Simulation summary

Within PBEsol, hexagonal Ag5Al7Cu2 (space group No. 187) is found to have a bulk modulus of 110 GPa.